At the DFT-PBE level, trigonal AlGa2PAs2 in P3m1 (+2.4% uniaxial strain along [0001], other dimensions held) shows a lowest optical phonon frequency at Γ (imaginary shown as negative) of 62.10 cm^-1.
According to DFT (LDA), tetragonal PdBi2 (-1.2% biaxial strain in the (001) plane) has a lowest optical phonon frequency at Γ (imaginary shown as negative) of 47.89 cm^-1.
At the MACE-MPA-0+D3(BJ) (machine-learned potential) level, orthorhombic GaB3N3P in Pmm2 shows a lowest optical phonon frequency at Γ (imaginary shown as negative) of 43.97 cm^-1.
At the DFT (LDA) level, rock salt zirconium carbide (+3% uniaxial strain along [001]) shows a lowest optical phonon frequency at Γ (imaginary shown as negative) of 361.9 cm^-1.
At the rigid-ion Morse (force field) level, rhombohedral ordered Mg0.5Zn0.5O in R-3m (-1.5% biaxial strain in the (0001) plane) shows a lowest optical phonon frequency at Γ (imaginary shown as negative) of 207.1 cm^-1.
At the DFT-PBEsol level, a nanosheet of W2MoSe6 shows a lowest optical phonon frequency at Γ (imaginary shown as negative) of 104.5 cm^-1.
According to SevenNet-l3i5 (machine-learned potential), tetragonal ZnCu2Li in P4/mmm has a lowest optical phonon frequency at Γ (imaginary shown as negative) of 138.4 cm^-1.
At the DFT (LDA) level, 1T-PtSe2 in P-3m1 shows a lowest optical phonon frequency at Γ (imaginary shown as negative) of 164.6 cm^-1.
According to PET-OMat-S (machine-learned potential), cubic lithium oxide in Pn-3m (at 2 GPa) has a lowest optical phonon frequency at Γ (imaginary shown as negative) of -182.9 cm^-1.
According to DFT (LDA), rhombohedral yttrium indium oxide in R32 has a lowest optical phonon frequency at Γ (imaginary shown as negative) of 140.3 cm^-1.
At the DFT-PBE level, trigonal Mg2CdSe3 in P-3m1 shows a lowest optical phonon frequency at Γ (imaginary shown as negative) of 59.94 cm^-1.
At the PET-OMat-S (machine-learned potential) level, tetragonal Ni3Pt2Fe4Mn in P4mm shows a lowest optical phonon frequency at Γ (imaginary shown as negative) of 54.91 cm^-1.
According to DFT-r2SCAN, orthorhombic ZnCdSeTe in Pmm2 has a lowest optical phonon frequency at Γ (imaginary shown as negative) of 49.15 cm^-1.
At the MACE-MPA-0 (machine-learned potential) level, monoclinic Ti2WHfO8 in Cm shows a lowest optical phonon frequency at Γ (imaginary shown as negative) of 72.96 cm^-1.
According to DFT-PBEsol, rhombohedral GaAuTe2 in R-3m has a lowest optical phonon frequency at Γ (imaginary shown as negative) of 60.97 cm^-1.
According to revPBE, orthorhombic AlIrCoTi in Pmmm has a lowest optical phonon frequency at Γ (imaginary shown as negative) of 144.9 cm^-1.
At the rigid-ion Morse (force field) level, tetragonal Sn2CaBaO6 in I-42m shows a lowest optical phonon frequency at Γ (imaginary shown as negative) of -52.20 cm^-1.
At the DFT-PBEsol level, a nanosheet of SnSeTe shows a lowest optical phonon frequency at Γ (imaginary shown as negative) of 33.92 cm^-1.
According to SevenNet-0 (machine-learned potential), tetragonal HfSnO2S in P4/mmm has a lowest optical phonon frequency at Γ (imaginary shown as negative) of -122.6 cm^-1.
At the PET-OMat-S (machine-learned potential) level, a nanosheet of ReSSe (on the lattice of WSSe) shows a lowest optical phonon frequency at Γ (imaginary shown as negative) of 160.8 cm^-1.
According to r²SCAN+D3(BJ), rutile tin dioxide (+1.2% biaxial strain in the (110) plane) has a lowest optical phonon frequency at Γ (imaginary shown as negative) of 126.3 cm^-1.
At the DFT-PBE level, Si2GeSn in Pmm2 (+3% biaxial strain in the (001) plane, other dimensions held) shows a lowest optical phonon frequency at Γ (imaginary shown as negative) of 85.13 cm^-1.
According to revPBE+D3, trigonal Cd2AsI in P3m1 (+4.5% shear strain between [0001] and [1-100]) has a lowest optical phonon frequency at Γ (imaginary shown as negative) of 33.32 cm^-1.
According to MACE-MPA-0 (machine-learned potential), Pb2ZrTiO6 in Pmm2 (remark: doubtful: it relaxed to a cell whose proportions differ from the given one's by over 8%) has a lowest optical phonon frequency at Γ (imaginary shown as negative) of 37.46 cm^-1.